{"formula": "NbCrGe", "sg": "P-62m", "xc": "r2SCAN with spin–orbit coupling", "anisotropy field Ba [T]": 1.5}
{"formula": "Mn2Ge", "sg": "P-62m", "xc": "r2SCAN with spin–orbit coupling", "anisotropy field Ba [T]": 0.16}
{"formula": "MgMnV4O12", "sg": "C2", "xc": "r2SCAN with spin–orbit coupling", "anisotropy field Ba [T]": 0.35, "dimensionless magnetic hardness (κ)": 0.85}
{"formula": "VMn5Ga2", "sg": "I4/mmm", "xc": "r2SCAN with spin–orbit coupling", "anisotropy field Ba [T]": 1.0}